First-principles data

melt-quenched amorphous InGaZnO4 (quench rate 270 K/ps), In atom (with a share of the trapped electrons; neighbours O at 2.05, 2.12, 2.17 and 2.18 Å; nearest metal In at 3.05 Å; 4.28 Å from the defect) at interstitial H (charge -1; as a hydroxyl; nearest metals Zn at 2.3 Å, In at 2.5 Å, In at 2.6 Å, In at 2.7 Å and In at 2.9 Å) | r2SCAN ΔSCF (remark: not checked against measurements; a learned potential made the glass; metals trap two of the electrons, and in HSE06 such forms are almost never as stable as charge +1; without the cell's charged background, about 0.2 eV higher per unit of positive charge) | ΔBE(In 3d) relative to the In mean in the defect-free film -0.34 eV